First-principles data

* gas-phase reaction Pb(NH2)2 → Pb(NH2) + NH2: a collision-limit estimate on r2SCAN-D4//PBE0-D3(BJ) (remark: not checked against measurements) log10 of an upper bound on the high-pressure rate constant in s⁻¹ at 200 °C -9.4, log10 of an upper bound on the high-pressure rate constant in s⁻¹ at 300 °C -4.8, log10 of an upper bound on the high-pressure rate constant in s⁻¹ at 400 °C -1.5
* pair of neutral Zn and Pt atoms in vacuum, collision: head-on, energy: CM frame, electronic state: lowest found: scalar-relativistic CCSD(T) (remark: not checked against measurements; lacks spin-orbit coupling, which matters here) internuclear separation at closest approach for E = 1 eV 1.844 angstrom, internuclear separation at closest approach for E = 3 eV 1.751 angstrom, internuclear separation at closest approach for E = 10 eV 1.584 angstrom, internuclear separation at closest approach for E = 30 eV 1.378 angstrom, internuclear separation at closest approach for E = 100 eV 1.122 angstrom
* a-Si:H with C_H = 10 at.% (simulation cell: H12Si108), one N2 molecule, one simulation cell's bottleneck, ring of 11 Si atoms, centered 1.28 Å from the closest atom of the pristine glass, closest contact N···H = 2.22 Å: r2SCAN+rVV10 (remark: a learned potential made the glass; for the intact gas, which may also react with the glass; the gas is partly an ion, which semilocal DFT favours) distance covered in the barrier-crossing hop 2.3 angstrom, maximum host-atom displacement between the endpoints of the migration step 0.7 angstrom, single-jump Ea from the less stable side (coarser settings) 0.02 eV, hopping barrier for that one jump from its deeper minimum, using coarser settings 0.65 eV
* the reaction B2* → 2 B* on Co/Si-terminated CoSi(100): rev-vdW-DF2 (remark: this method missed its lab check; the surface itself rearranges; the saddle has no imaginary mode on a rigid slab; a lower path, on which other bonds change too, may exist; the barrier may be far too high, as the path may not begin at the reactant's lowest pose) reaction barrier measured from the adsorbed reactant 2.06 eV
* β-Si3N4(0001) with 6.0 OH and 6.0 NH per nm², reaction O-H* + Hf(MeCp)2Me(OMe) → O-Hf(MeCp)2(OMe)* + CH4 (Hf(MeCp)2Me(OMe) = methoxo(methyl)bis(methylcyclopentadienyl)hafnium), 1.50 nm² cell, gas at 10 Pa: transition-state theory on optB88-vdW//r2SCAN+rVV10 (remark: r2SCAN+rVV10 missed its lab check on sticking probabilities; a lower path may exist; the slab has a lower form; with estimated vibrations) log10 of the site-normalised net rate (s⁻¹) at 150 °C, parallel reactions not considered 3.0, log10 of the site-normalised net rate (s⁻¹) at 250 °C, parallel reactions not considered 2.1, log10 of the site-normalised net rate (s⁻¹) at 350 °C, parallel reactions not considered 1.5, log10 of the site-normalised net rate (s⁻¹) at 450 °C, parallel reactions not considered 1.1
* pristine (100) face of TiN, ordered monolayer of the phosphonic acid C11H25O3P (R-PO(OH)2 → RPO3H* + ½ H2, R = undecyl), grafting density 3.74 molecules/nm², 1 per simulation cell: r2SCAN+rVV10 on rev-vdW-DF2 geometries (remark: not checked against measurements) energy of reaction per attached molecule starting from the unfunctionalised substrate and the gas (negative if downhill) -4.23 eV, work function of the bare surface 2.80 eV
* cobalt disilicide (Fm-3m), In replacing Si (In_Si): r2SCAN (remark: not checked against measurements) formation energy relative to the most stable In site in the extreme Co-rich limit, where a native defect has zero formation energy 0.00 eV, formation energy relative to the most stable In site in the extreme Si-rich limit, where a native defect has zero formation energy 0.00 eV, relative formation energy of In (most stable site = 0) at chemical potentials midway between the two limits 0.00 eV
* silicon, substitutional N impurity next to a substitutional N impurity (N_Si–N_Si), charge 0, atom: N with 3 Si at 1.83 Å, part of the defect: HSE06 ΔSCF on r2SCAN geometries (remark: such values missed their lab check; one k-point can split like atoms by about 0.3 eV) N 1s XPS chemical shift vs. N on the Si site (q = -1) 0.64 eV